{"compound": "amorphous phase of In-Ga-Zn-O with 4:1:1 cation stoichiometry", "system": "48 In atoms, defect-free, quenched sample 5", "method": "r2SCAN", "remark": "not checked against measurements; a learned potential made the glass", "mean initial-state In 1s binding-energy shift (of the 20 bonded to 5 O, relative to the mean of all) [eV]": 0.08, "mean initial-state In 1s binding-energy shift (of the 28 bonded to 6 O, relative to the mean of all) [eV]": -0.06}